First-principles data

formula & symmetry & system & method & E$_{form}$ [eV/atom] \\
\hline
Cd$_{0.938}$Pb$_{0.062}$S & P6$_3$mc & chemically disordered alloy & r2SCAN+rVV10 & -0.75 \\
FePt$_{0.25}$Pd$_{0.75}$ & P4/mmm & chemically disordered alloy & r2SCAN & -0.18 \\
LaV$_{0.25}$Sc$_{0.75}$O$_3$ & Pnma & chemically disordered alloy & r2SCAN+U & -3.75 \\
Nb$_{1.5}$Ta$_{1.5}$B$_4$ & Immm & chemically disordered alloy & r2SCAN & -0.83 \\
CrH$_2$P$_3$O$_{10}$·2H$_2$O & P2/c & - & r2SCAN+U+rVV10 & -1.89 \\
CuIn$_{0.5}$B$_{0.5}$Se$_2$ & I$\bar{4}$2d & chemically disordered alloy & r2SCAN & -0.32 \\
B$_{0.933}$V$_{0.067}$N & P6$_3$/mmc & chemically disordered alloy & r2SCAN+rVV10 & -1.26 \\
Ga$_{0.867}$Mn$_{0.133}$Sb & F$\bar{4}$3m & chemically disordered alloy & r2SCAN+rVV10 & -0.15 \\
Mn$_{0.25}$In$_{0.75}$Pd$_3$ & I4/mmm & chemically disordered alloy & r2SCAN & -0.46 \\
BaSrPd & P3m1 & - & r2SCAN+rVV10 & -0.39 \\
Cd$_{0.233}$Sr$_{0.767}$CN$_2$ & R$\bar{3}$m & chemically disordered alloy & r2SCAN & -0.75 \\
ordered ZnTe$_{0.75}$Se$_{0.25}$ & P$\bar{4}$3m & - & r2SCAN+rVV10 & -0.59 \\